{"compound": "rhombohedral SnS2", "space_group": "R-3m", "system": "under an applied pressure of 3 GPa", "method": "TASK", "mean electron effective mass [electron masses]": 0.43}